Relaxed structures from a DFT study of these cases:
- a Ga vacancy with added 2 H near the interface of Si3N4 on the polar faces of Al0.25Ga0.75N
- a Ga vacancy near the interface of Si3N4 on the polar faces of Al0.25Ga0.75N

They can include metastable forms and reference structures, such as a clean host or a free molecule. Learned potentials proposed many of the starting structures, and made any amorphous part.

A periodic cell (Al20Ga54H23N146Si50, charge +1, net moment 2 μB), relaxed in r2SCAN:
293
Lattice="11.4786 0 0 -0.4415 11.4701 0 -0.3003 -0.2072 23.7841" pbc="T T T"
H 7.252 10.325 0.016
N 10.195 1.204 0.471
N 0.04 6.632 0.539
N 9.172 4.41 0.68
N 6.986 1.983 0.775
N 3.83 2.718 0.837
N 0.747 3.523 0.838
N 6.087 5.028 0.77
N 2.124 8.899 0.831
N 10.559 9.682 0.811
N 4.3 11.084 0.776
N 1.634 0.419 0.944
N 8.298 7.369 0.912
N 5.237 8.042 0.899
N 3.093 5.802 0.967
N 7.461 10.425 0.999
Ga 8.735 2.5 1.244
Ga 10.132 7.86 1.327
Al 9.244 10.967 1.306
Ga 6.534 0.283 1.425
Ga 3.359 0.895 1.44
Al 0.397 1.68 1.354
Ga 5.688 3.189 1.403
Ga 10.946 4.872 1.404
Ga 7.835 5.572 1.449
Ga 1.776 7.06 1.377
Al 0.834 10.186 1.406
Ga 2.568 4.08 1.466
Al 4.774 6.273 1.452
Ga 6.983 8.633 1.533
Ga 3.9 9.333 1.49
N 9.222 10.934 3.224
N 0.355 1.753 3.266
N 8.785 2.514 3.25
N 10.961 4.84 3.311
N 10.1 7.837 3.282
N 0.859 10.072 3.316
N 6.52 0.208 3.369
N 3.486 0.953 3.383
N 5.658 3.317 3.358
N 2.573 4.055 3.406
N 7.82 5.542 3.366
N 4.816 6.324 3.367
N 1.737 7.105 3.361
N 6.941 8.609 3.438
N 3.896 9.318 3.413
Ga 1.679 0.443 3.916
Ga 10.092 1.24 3.934
Ga 6.995 2.011 3.936
Al 3.038 5.825 3.935
Ga 10.541 9.641 3.922
Ga 3.901 2.749 3.992
Ga 0.797 3.514 3.97
Ga 9.198 4.284 3.956
Al 6.085 5.052 3.976
Ga -0.038 6.605 3.992
Ga 8.327 7.34 3.973
Al 5.213 8.076 4.011
Al 2.138 8.851 3.987
Ga 7.445 10.429 3.957
Ga 4.339 11.14 4.033
N 1.69 0.454 5.888
N 10.092 1.224 5.887
N 6.985 1.953 5.907
N 3.891 2.742 5.935
N 0.772 3.532 5.924
N 9.25 4.295 5.905
N 6.101 5.036 5.86
N 2.997 5.834 5.855
N -0.023 6.548 5.929
N 8.324 7.355 5.897
N 5.187 8.12 5.891
N 2.167 8.84 5.886
N 10.532 9.644 5.873
N 7.408 10.449 5.907
N 4.362 11.122 5.986
Al 6.54 0.207 6.528
Ga 8.761 2.495 6.516
Ga 5.667 3.255 6.536
Ga 2.564 4.042 6.526
Al 10.982 4.799 6.527
Ga 7.871 5.558 6.501
Ga 4.772 6.312 6.52
Al 1.716 7.086 6.493
Ga 6.976 8.634 6.5
Al 3.892 9.355 6.522
Ga 0.83 10.13 6.506
Ga 9.201 10.905 6.495
Ga 3.447 0.955 6.563
Ga 0.379 1.725 6.558
Ga 10.106 7.859 6.563
N 6.521 0.212 8.438
N 11 4.767 8.424
N 7.811 5.532 8.436
N 1.73 7.084 8.387
N 10.088 7.855 8.444
N 6.939 8.616 8.448
N 3.931 9.318 8.417
N 9.128 10.949 8.449
N 3.41 0.987 8.534
N 0.412 1.677 8.539
N 8.762 2.483 8.464
N 5.624 3.271 8.5
N 2.608 3.991 8.492
N 4.82 6.302 8.484
N 0.933 10.184 8.485
H 0.043 9.771 8.781
H 9.731 10.183 8.76
Ga 9.2 4.31 9.017
Al 6.104 5.023 9.049
Ga -0.071 6.629 9.002
Ga 8.351 7.362 8.987
Al 5.228 8.075 9.026
Ga 10.092 1.224 9.127
Ga 6.981 1.992 9.089
Al 3.894 2.743 9.1
Ga 0.834 3.505 9.128
Ga 3.013 5.8 9.088
Ga 2.185 8.823 9.122
Ga 7.382 10.392 9.092
Ga 4.302 11.126 9.065
Al 1.71 0.449 9.187
N -0.008 6.646 10.943
N 8.339 7.385 10.912
N 5.211 8.081 10.919
N 3.902 2.757 11.011
N 9.197 4.313 10.951
N 6.129 5 10.953
N 4.265 11.044 11.014
N 1.68 0.439 11.112
N 10.066 1.283 11.072
N 7.04 1.978 11.069
N 0.818 3.488 11.144
N 2.965 5.834 11.054
N 2.177 8.812 11.099
N 7.439 10.414 11.059
Ga 10.968 4.872 11.512
Ga 10.097 7.89 11.529
Ga 6.464 0.167 11.591
Al 8.785 2.585 11.579
Ga 5.674 3.228 11.617
Ga 7.869 5.626 11.567
Ga 4.788 6.27 11.553
Ga 6.987 8.595 11.553
Al 3.934 9.262 11.608
Ga 3.479 0.959 11.713
Al 0.348 1.7 11.67
Al 1.668 7.074 11.674
N 10.556 9.779 11.709
Ga 2.604 4.046 11.759
Ga 9.091 11.063 11.86
Ga 0.994 10.131 11.968
H 3.713 1.125 13.294
H 0.229 1.527 13.251
N 6.105 0.024 13.429
N 8.932 2.955 13.392
N 10.79 5.213 13.448
N 6.975 8.293 13.448
N 8.074 5.787 13.497
N 5.001 6.114 13.465
N 9.991 7.805 13.459
N 1.409 7.15 13.56
N 4.066 8.691 13.566
N 5.581 3.146 13.747
N 2.979 4.263 13.686
N 9.019 0.018 13.84
H 6.562 3.387 13.937
H -0.024 4.543 13.864
Si 9.146 4.578 13.934
N 1.621 9.836 13.865
Si 8.389 7.434 14
H 4.267 9.628 13.955
Si -0.208 6.846 14.112
Si 5.492 7.632 14.051
Si 4.602 4.66 14.238
H 0.448 2.673 14.297
Si 2.404 8.339 14.34
H 9.326 10.992 14.382
Si 5.623 1.353 14.451
Si 6.957 11.198 14.504
Si 8.835 1.744 14.585
N 0.544 3.415 15.007
Si 0.907 10.611 15.136
N 7.259 1.401 15.167
Si 2.145 3.943 15.159
N 1.529 0.819 15.38
N 10.678 10.658 15.542
N 9.197 4.335 15.604
N 3.338 2.787 15.732
N 8.471 7.883 15.706
N 4.657 0.5 15.77
N 10.098 1.854 15.779
N 5.694 7.664 15.762
N 6.581 10.189 15.798
N -0.384 6.811 15.865
Si 10.609 3.477 16.037
N 4.727 4.852 15.963
N 2.815 8.046 16.026
Si -0.102 0.82 16.144
Si 3.026 1.191 16.134
H 9.03 5.128 16.21
N 1.952 5.289 16.259
Si 7.039 8.602 16.303
Si 9.804 7.603 16.752
Si 4.382 7.946 16.763
N 1.288 10.036 16.771
Si 5.269 10.885 16.79
H 6.434 2.084 16.936
Si 4.559 3.372 16.862
Si 0.49 5.778 17.015
Si 3.449 5.422 17.068
Si -0.365 10.212 17.168
N 4.243 9.596 17.387
N 11.076 4.229 17.472
Si 2.51 9.174 17.471
N 5.701 2.378 17.589
H 6.815 6.054 17.691
N 2.599 1.375 17.783
N 10.297 8.929 17.8
N -0.138 0.333 17.869
N 9.4 6.448 17.942
N 6.854 0.136 18.038
N 4.069 6.718 17.966
N 7.085 8.778 18.014
H 1.982 0.66 18.146
N 3.489 4.018 18.052
N 0.605 6.765 18.448
H 8.743 2.153 18.519
Si 7.93 6.003 18.651
Si 7.373 10.372 18.743
Si 2.67 2.744 18.804
Si 10.063 3.899 18.916
Si 5.918 1.287 19.026
N 9.647 2.219 18.98
N 8.357 4.44 19.199
Si 10.566 6.526 19.233
N 2.113 8.856 19.2
Si 10.361 0.698 19.286
N 8.979 10.685 19.362
Si 10.108 9.308 19.506
Si 6.505 8.137 19.582
Si 4.28 6.293 19.692
N 4.98 -0.052 19.814
N 1.297 3.038 19.826
Si 1.606 7.278 19.806
N 10.934 4.991 19.937
N 3.82 2.313 19.976
N 5.423 4.912 20.018
N 2.567 5.868 20.13
N 7.499 6.87 20.105
N 4.897 7.936 20.137
N 6.404 2.489 20.237
N 9.899 7.782 20.178
N 6.641 9.766 20.178
Si 7.115 4.057 20.3
N 2.142 0.332 20.355
Si 1.719 10.076 20.439
Si 1.127 4.664 20.477
N -0.026 9.899 20.456
Si 4.897 3.381 20.621
Si 3.774 0.751 20.653
Si 4.783 9.748 20.666
Si 1.125 1.603 20.913
N 10.987 0.944 21
H -0.386 10.712 20.973
Si 8.694 7.382 21.331
N 0.707 7.376 21.421
H 0.168 8.242 21.382
N 3.136 9.892 21.532
Si 7.262 10.106 21.779
N 8.365 0.295 22.013
N 7.347 4.332 22.038
N 0.779 4.837 22.19
N 9.547 6.035 22.217
N 8.206 8.757 22.178
N 4.071 0.953 22.33
N 4.503 3.659 22.273
N 5.53 10.159 22.266
H 7.562 0.837 22.357
Si 9.804 1.264 22.381
N 1.667 2.302 22.397
N 10.109 3.045 22.377
H 5.469 6.146 22.397
Si -0.164 6.248 22.507
Si 8.957 4.411 22.693
Si 5.766 4.757 22.804
Si 4.048 10.839 22.815
Si 3.421 2.42 22.902
Si 0.367 3.355 22.9
H 1.898 8.671 23.593
H 10.204 9.45 23.571
H 7.939 7.315 23.685
H 4.967 7.892 23.662

A periodic cell (Al20Ga54H23N146Si50, charge -1), relaxed in r2SCAN:
293
Lattice="11.4786 0 0 -0.4415 11.4701 0 -0.3003 -0.2072 23.7841" pbc="T T T"
H 7.256 10.331 0.007
N 10.197 1.201 0.466
N 0.041 6.63 0.536
N 9.173 4.407 0.674
N 6.988 1.982 0.767
N 3.83 2.716 0.83
N 0.749 3.521 0.833
N 6.088 5.027 0.762
N 2.123 8.899 0.828
N 10.561 9.681 0.805
N 4.302 11.081 0.772
N 1.635 0.417 0.928
N 3.1 5.805 0.928
N 8.3 7.37 0.907
N 5.237 8.042 0.894
N 7.464 10.426 0.99
Ga 8.737 2.498 1.239
Al 0.404 1.678 1.347
Ga 10.137 7.858 1.323
Al 9.246 10.968 1.301
Ga 6.534 0.282 1.42
Ga 3.356 0.894 1.433
Ga 5.688 3.188 1.395
Ga 10.949 4.87 1.395
Ga 7.833 5.57 1.438
Al 4.76 6.269 1.443
Ga 1.792 7.049 1.366
Al 0.838 10.189 1.402
Ga 2.578 4.099 1.453
Ga 6.981 8.635 1.524
Ga 3.899 9.332 1.487
N 8.787 2.515 3.24
N 9.225 10.938 3.213
N 0.359 1.756 3.257
N 5.661 3.32 3.349
N 10.962 4.843 3.302
N 10.099 7.841 3.278
N 0.86 10.078 3.309
N 6.524 0.21 3.359
N 3.49 0.957 3.374
N 2.575 4.059 3.398
N 7.82 5.542 3.355
N 4.821 6.329 3.362
N 1.737 7.113 3.358
N 6.94 8.613 3.427
N 3.895 9.322 3.409
Ga 1.683 0.449 3.915
Ga 10.097 1.241 3.936
Ga 6.998 2.013 3.935
Ga 9.199 4.284 3.95
Al 3.04 5.831 3.926
Ga 10.542 9.654 3.92
Ga 3.901 2.755 3.987
Ga 0.803 3.516 3.965
Al 6.083 5.056 3.97
Ga -0.032 6.606 3.976
Ga 8.319 7.341 3.956
Al 5.213 8.081 4.008
Al 2.135 8.858 3.987
Ga 7.453 10.434 3.962
Ga 4.344 11.146 4.032
N 2.995 5.849 5.847
N 1.695 0.466 5.878
N 10.102 1.231 5.871
N 6.989 1.957 5.898
N 3.895 2.754 5.925
N 0.775 3.546 5.915
N 9.251 4.301 5.894
N 6.1 5.043 5.851
N -0.028 6.554 5.92
N 8.317 7.353 5.881
N 5.185 8.132 5.884
N 2.162 8.856 5.885
N 10.533 9.649 5.865
N 7.413 10.451 5.895
N 4.367 11.132 5.979
Al 6.553 0.208 6.539
Ga 8.77 2.49 6.524
Ga 5.672 3.257 6.537
Ga 2.568 4.054 6.526
Al 10.981 4.802 6.519
Ga 7.869 5.554 6.493
Ga 4.773 6.325 6.52
Al 1.717 7.103 6.49
Ga 10.099 7.864 6.466
Ga 6.974 8.65 6.501
Al 3.891 9.37 6.525
Ga 0.822 10.151 6.521
Ga 3.453 0.967 6.566
Ga 0.379 1.736 6.562
Ga 9.203 10.921 6.581
N 6.525 0.216 8.435
N 10.992 4.803 8.413
N 7.816 5.544 8.426
N 1.721 7.111 8.379
N 10.05 7.79 8.389
N 6.937 8.628 8.439
N 3.917 9.337 8.414
N 3.432 1.019 8.525
N 0.424 1.71 8.525
N 8.766 2.513 8.455
N 5.633 3.289 8.49
N 2.611 4.018 8.484
N 4.824 6.325 8.477
N 0.939 10.236 8.485
N 9.185 10.933 8.454
H 10.151 8.75 8.733
H -0.002 10.06 8.853
Ga 9.199 4.307 9.032
Ga -0.031 6.604 9.042
Ga 8.265 7.342 9.024
Al 5.223 8.106 9.034
Ga 10.089 1.166 9.102
Ga 6.995 1.992 9.088
Al 3.905 2.77 9.105
Ga 0.834 3.522 9.132
Al 6.103 5.034 9.051
Ga 3.019 5.825 9.094
Ga 2.164 8.859 9.141
Ga 7.488 10.42 9.075
Ga 4.32 11.145 9.072
Al 1.735 0.501 9.19
N 6.136 5.02 10.942
N 8.362 7.402 10.925
N 5.217 8.103 10.921
N 10.081 1.316 11.048
N 3.912 2.787 11.005
N 9.196 4.325 10.956
N 2.965 5.861 11.041
N -0.018 6.672 10.953
N 7.45 10.423 11.045
N 4.275 11.064 11.013
N 1.715 0.492 11.108
N 7.045 1.991 11.063
N 0.819 3.519 11.127
N 2.187 8.829 11.097
N 10.602 9.806 11.447
Ga 10.965 4.893 11.524
Ga 6.493 0.169 11.591
Al 8.799 2.579 11.579
Ga 5.685 3.246 11.628
Ga 7.874 5.64 11.584
Ga 4.788 6.289 11.556
Ga 10.122 7.994 11.611
Ga 7.001 8.619 11.567
Al 3.934 9.284 11.619
Ga 3.498 0.988 11.71
Al 0.353 1.724 11.651
Al 1.667 7.097 11.684
Ga 9.197 11.008 11.706
Ga 2.602 4.074 11.779
Ga 0.919 10.144 11.899
H 0.245 1.562 13.234
H 3.81 1.168 13.303
N 6.089 -0.002 13.421
N 8.936 2.943 13.393
N 10.798 5.191 13.456
N 8.059 5.757 13.504
N 5 6.114 13.456
N 9.984 7.774 13.514
N 6.983 8.274 13.455
N 1.395 7.161 13.56
N 4.068 8.691 13.568
N 5.572 3.157 13.717
N 2.947 4.276 13.66
N 8.995 0.028 13.837
H 6.543 3.4 13.947
H -0.016 4.516 13.861
Si 9.144 4.561 13.933
N 1.631 9.849 13.854
Si 8.395 7.401 14.01
Si 5.493 7.619 14.044
H 4.27 9.627 13.959
Si -0.214 6.832 14.12
Si 4.554 4.658 14.206
H 0.44 2.652 14.296
Si 2.392 8.35 14.328
H 9.305 10.98 14.334
Si 5.567 1.339 14.421
Si 6.946 11.2 14.496
Si 8.817 1.719 14.574
N 0.551 3.383 15.017
N 7.222 1.403 15.149
Si 2.17 3.896 15.122
Si 0.906 10.602 15.124
N 1.516 0.809 15.386
N 10.676 10.639 15.543
N 9.204 4.326 15.606
N 3.369 2.735 15.711
N 8.46 7.851 15.724
N 4.642 0.454 15.774
N 10.08 1.838 15.784
N 5.688 7.652 15.761
N 6.578 10.178 15.794
N 4.708 4.834 15.944
N -0.379 6.787 15.88
Si 10.612 3.456 16.031
N 2.808 8.039 16.024
Si -0.114 0.804 16.132
Si 3.015 1.174 16.147
H 9.051 5.126 16.204
N 1.95 5.248 16.255
Si 7.034 8.59 16.294
Si 9.807 7.584 16.749
Si 4.539 3.342 16.836
Si 4.374 7.926 16.755
N 1.29 10.032 16.776
Si 5.259 10.862 16.776
H 6.409 2.051 16.908
Si 0.5 5.748 17.01
Si 3.446 5.393 17.053
Si -0.363 10.2 17.161
N 4.247 9.571 17.401
N 11.07 4.207 17.476
Si 2.512 9.161 17.46
N 5.697 2.362 17.579
H 6.81 6.046 17.694
N 2.59 1.352 17.797
N 10.303 8.914 17.801
N -0.152 0.317 17.868
N 9.399 6.436 17.948
N 6.855 0.12 18.035
N 4.061 6.696 17.959
N 7.083 8.766 18.012
N 3.497 4.004 18.058
H 2.016 0.623 18.192
H 8.758 2.134 18.474
N 0.608 6.74 18.452
Si 7.928 5.993 18.648
Si 7.371 10.358 18.735
Si 2.666 2.735 18.792
Si 10.059 3.884 18.909
Si 5.922 1.277 19.005
N 9.633 2.203 18.99
N 8.351 4.428 19.197
Si 10.567 6.51 19.229
N 2.11 8.843 19.201
Si 10.356 0.683 19.278
N 8.975 10.667 19.369
Si 10.111 9.294 19.5
Si 6.5 8.125 19.572
Si 4.274 6.277 19.677
N 4.977 -0.057 19.812
N 1.288 3.027 19.821
Si 1.606 7.264 19.801
N 10.923 4.976 19.939
N 3.795 2.311 19.992
N 5.425 4.904 20.022
N 2.565 5.857 20.137
N 7.497 6.862 20.104
N 4.893 7.923 20.132
N 6.393 2.478 20.23
N 9.903 7.769 20.178
N 6.636 9.754 20.174
Si 7.107 4.045 20.293
N 2.139 0.317 20.369
Si 1.717 10.061 20.438
Si 1.12 4.652 20.469
N -0.029 9.886 20.46
Si 3.771 0.747 20.65
Si 4.89 3.372 20.611
Si 4.781 9.739 20.657
Si 1.124 1.596 20.907
N 10.984 0.935 20.999
H -0.388 10.703 20.971
Si 8.694 7.374 21.323
N 0.707 7.368 21.423
H 0.166 8.233 21.38
N 3.138 9.877 21.534
Si 7.261 10.096 21.77
N 8.364 0.285 22.012
N 7.347 4.321 22.033
N 0.772 4.829 22.184
N 9.544 6.03 22.217
N 8.207 8.749 22.174
N 4.07 0.944 22.33
N 4.506 3.65 22.268
N 5.53 10.151 22.262
H 7.562 0.827 22.356
Si 9.805 1.258 22.372
N 1.665 2.298 22.392
N 10.106 3.037 22.374
H 5.474 6.142 22.391
Si -0.164 6.242 22.502
Si 8.956 4.405 22.686
Si 5.763 4.751 22.794
Si 4.048 10.83 22.809
Si 3.42 2.415 22.895
Si 0.368 3.35 22.895
H 1.9 8.671 23.59
H 10.208 9.449 23.565
H 7.945 7.317 23.68
H 4.961 7.891 23.657

A periodic cell (Al20Ga54H23N146Si50, charge -1), relaxed in r2SCAN:
293
Lattice="11.4786 0 0 -0.4415 11.4701 0 -0.3003 -0.2072 23.7841" pbc="T T T"
H 7.278 10.352 0.011
N 10.194 1.201 0.472
N 0.042 6.63 0.536
N 9.172 4.409 0.669
N 6.983 1.987 0.759
N 3.828 2.714 0.828
N 0.75 3.518 0.829
N 6.089 5.029 0.757
N 2.121 8.9 0.833
N 10.559 9.682 0.82
N 4.299 11.081 0.769
N 1.631 0.41 0.939
N 3.104 5.802 0.919
N 8.305 7.373 0.906
N 5.238 8.042 0.885
N 7.466 10.435 0.999
Ga 8.732 2.505 1.229
Al 0.405 1.678 1.344
Ga 10.141 7.856 1.329
Al 9.248 10.972 1.31
Ga 6.525 0.29 1.41
Ga 3.354 0.894 1.43
Ga 5.684 3.193 1.391
Ga 2.578 4.099 1.449
Ga 10.95 4.867 1.387
Ga 7.833 5.574 1.431
Al 4.762 6.27 1.437
Ga 1.797 7.045 1.36
Al 0.835 10.184 1.416
Ga 6.981 8.636 1.512
Ga 3.901 9.33 1.482
N 8.775 2.529 3.231
N 9.22 10.941 3.237
N 0.356 1.754 3.255
N 5.655 3.326 3.346
N 10.963 4.837 3.291
N 7.819 5.55 3.346
N 1.746 7.108 3.348
N 10.106 7.844 3.288
N 0.848 10.068 3.332
N 6.508 0.222 3.351
N 3.479 0.957 3.373
N 2.574 4.058 3.393
N 4.824 6.332 3.356
N 6.941 8.619 3.417
N 3.898 9.322 3.402
Ga 1.675 0.445 3.918
Ga 10.088 1.267 3.91
Ga 6.988 2.022 3.931
Ga 9.199 4.301 3.942
Al 3.047 5.826 3.926
Ga 10.527 9.651 3.929
Ga 7.426 10.439 3.933
Ga 3.897 2.755 3.986
Ga 0.805 3.515 3.966
Al 6.086 5.061 3.968
Ga -0.018 6.594 3.972
Ga 8.322 7.346 3.955
Al 5.219 8.08 4.007
Al 2.146 8.844 3.985
Ga 4.329 11.146 4.025
N 10.082 1.321 5.843
N 6.107 5.044 5.848
N 3.017 5.832 5.843
N 1.682 0.447 5.882
N 6.98 1.966 5.9
N 3.893 2.746 5.924
N 0.785 3.515 5.913
N 9.255 4.345 5.885
N 0.028 6.488 5.893
N 8.326 7.368 5.867
N 5.211 8.129 5.882
N 2.212 8.82 5.878
N 10.683 9.492 5.886
N 7.332 10.474 5.867
N 4.327 11.129 5.972
Al 6.467 0.234 6.543
Ga 8.735 2.596 6.531
Ga 5.659 3.273 6.546
Ga 2.571 4.047 6.534
Al 11.006 4.777 6.536
Ga 7.863 5.585 6.516
Ga 4.783 6.322 6.527
Al 1.74 7.073 6.499
Ga 6.994 8.644 6.52
Al 3.916 9.351 6.533
Ga 0.936 10.119 6.547
Ga 3.433 0.972 6.578
Ga 0.384 1.723 6.58
Ga 10.131 7.696 6.55
Ga 8.845 11.287 6.637
H 10.144 9.88 6.67
N 6.505 0.222 8.434
N 11.015 4.757 8.421
N 7.807 5.556 8.435
N 1.737 7.089 8.381
N 10.091 7.753 8.387
N 6.952 8.631 8.445
N 3.93 9.327 8.418
N 9.113 11.026 8.411
N 3.412 1.003 8.533
N 0.423 1.689 8.533
N 8.756 2.542 8.456
N 5.625 3.288 8.495
N 2.617 4.003 8.487
N 4.83 6.321 8.479
N 0.939 10.2 8.495
H 0.001 9.894 8.795
Ga 9.206 4.343 9.037
Ga -0.058 6.622 9.036
Ga 8.373 7.389 9.017
Al 5.242 8.096 9.041
Ga 10.089 1.218 9.127
Ga 6.989 1.999 9.094
Al 3.901 2.757 9.114
Ga 0.842 3.509 9.145
Al 6.111 5.038 9.059
Ga 3.022 5.814 9.1
Ga 2.173 8.828 9.149
Ga 7.465 10.407 9.096
Ga 4.305 11.135 9.083
Al 1.713 0.464 9.208
N 6.14 5.017 10.949
N 8.367 7.407 10.931
N 5.224 8.1 10.927
N 3.916 2.779 11.012
N 9.202 4.329 10.96
N 2.974 5.852 11.046
N -0.005 6.664 10.961
N 4.276 11.059 11.021
N 1.717 0.486 11.122
N 10.08 1.323 11.059
N 7.048 1.991 11.065
N 0.826 3.509 11.139
N 2.193 8.821 11.104
N 7.454 10.426 11.05
Ga 10.973 4.896 11.525
N 10.603 9.821 11.481
Ga 6.494 0.17 11.595
Al 8.797 2.589 11.585
Ga 5.687 3.247 11.633
Ga 7.882 5.65 11.58
Ga 4.795 6.285 11.561
Ga 10.134 8.001 11.586
Ga 7.011 8.613 11.569
Al 3.939 9.277 11.626
Ga 3.5 0.984 11.718
Al 0.357 1.72 11.667
Al 1.672 7.088 11.688
Ga 9.199 11.012 11.73
Ga 2.606 4.069 11.786
Ga 0.922 10.137 11.91
H 0.236 1.552 13.247
H 3.823 1.168 13.312
N 6.092 -0.004 13.424
N 8.933 2.945 13.398
N 10.801 5.187 13.46
N 8.062 5.76 13.507
N 5.005 6.113 13.461
N 9.992 7.774 13.507
N 6.989 8.278 13.46
N 1.404 7.156 13.566
N 4.075 8.688 13.575
N 5.576 3.156 13.722
N 2.953 4.272 13.666
N 8.996 0.03 13.841
H -0.014 4.513 13.866
Si 9.146 4.564 13.935
N 1.64 9.845 13.861
H 6.547 3.397 13.951
Si 8.406 7.404 14.005
Si 5.501 7.618 14.047
H 4.275 9.624 13.965
Si -0.211 6.832 14.117
Si 4.559 4.657 14.21
H 0.444 2.649 14.301
Si 2.398 8.344 14.332
H 9.307 10.982 14.338
Si 5.565 1.337 14.422
Si 6.948 11.2 14.5
Si 8.816 1.722 14.579
N 0.555 3.378 15.023
Si 2.174 3.893 15.125
Si 0.911 10.599 15.127
N 7.221 1.401 15.153
N 1.52 0.806 15.388
N 10.68 10.638 15.545
N 9.206 4.326 15.609
N 3.373 2.732 15.715
N 8.467 7.854 15.723
N 4.643 0.45 15.778
N 10.081 1.837 15.787
N 5.694 7.649 15.765
N 6.581 10.177 15.797
N 4.712 4.832 15.948
N -0.374 6.787 15.881
Si 10.614 3.455 16.032
N 2.813 8.036 16.03
Si -0.111 0.804 16.131
Si 3.018 1.171 16.15
H 9.056 5.127 16.206
N 1.954 5.246 16.259
Si 7.039 8.589 16.293
Si 9.812 7.583 16.748
Si 4.543 3.34 16.839
Si 4.379 7.924 16.759
N 1.294 10.032 16.78
Si 5.262 10.86 16.777
H 6.41 2.047 16.908
Si 0.503 5.748 17.009
Si 3.45 5.391 17.056
Si -0.36 10.199 17.162
N 4.252 9.569 17.406
N 11.072 4.206 17.477
Si 2.516 9.159 17.461
N 5.7 2.359 17.582
H 6.811 6.046 17.695
N 2.592 1.35 17.8
N 10.308 8.913 17.803
N -0.15 0.316 17.869
N 9.401 6.436 17.949
N 6.859 0.118 18.037
N 4.065 6.693 17.963
N 7.088 8.764 18.012
N 3.501 4.002 18.061
H 2.015 0.621 18.193
H 8.765 2.133 18.464
N 0.611 6.738 18.455
Si 7.931 5.992 18.648
Si 7.374 10.355 18.736
Si 2.667 2.734 18.792
Si 10.061 3.884 18.909
Si 5.927 1.274 19.005
N 9.634 2.202 18.991
N 8.353 4.427 19.196
Si 10.569 6.509 19.228
N 2.113 8.841 19.203
Si 10.358 0.681 19.276
N 8.978 10.665 19.371
Si 10.114 9.293 19.5
Si 6.502 8.123 19.571
Si 4.276 6.275 19.679
N 4.98 -0.059 19.813
N 1.288 3.026 19.821
Si 1.608 7.263 19.802
N 10.923 4.975 19.941
N 3.793 2.311 19.996
N 5.427 4.902 20.024
N 2.567 5.855 20.14
N 7.499 6.861 20.105
N 4.896 7.921 20.134
N 6.394 2.476 20.231
N 9.905 7.768 20.179
N 6.638 9.752 20.175
Si 7.107 4.044 20.29
N 2.141 0.314 20.37
Si 1.719 10.059 20.438
Si 1.121 4.651 20.468
N -0.026 9.884 20.462
Si 3.772 0.746 20.648
Si 4.891 3.37 20.611
Si 4.783 9.737 20.656
Si 1.125 1.594 20.905
N 10.985 0.933 21
H -0.386 10.701 20.973
Si 8.695 7.373 21.322
N 0.709 7.368 21.426
H 0.168 8.232 21.381
N 3.139 9.875 21.535
Si 7.261 10.092 21.77
N 8.365 0.283 22.012
N 7.347 4.32 22.03
N 0.773 4.827 22.184
N 9.545 6.029 22.217
N 8.208 8.747 22.178
H 7.561 0.828 22.346
N 4.071 0.942 22.329
N 4.507 3.649 22.268
N 5.532 10.149 22.263
Si 9.805 1.256 22.368
N 1.665 2.294 22.392
N 10.106 3.035 22.374
H 5.475 6.143 22.387
Si -0.163 6.241 22.5
Si 8.956 4.405 22.681
Si 5.764 4.752 22.789
Si 4.048 10.829 22.805
Si 3.421 2.414 22.892
Si 0.369 3.348 22.892
H 4.96 7.89 23.648
H 1.891 8.683 23.595
H 10.207 9.454 23.579
H 7.959 7.325 23.678
